pre-perovskite lead titanate, scandium incorporated on the titanium sublattice (ScTi) | the study of a defect (r²SCAN, against HSE06's band edges, with one trapped carrier's self-interaction removed) | mid-gap defect formation energy in the most favourable chemical-potential limit 0.26 eV